orthorhombic BrGaO (space group Pmmn) by rVV10 → effective mass of electrons 0.23 m_e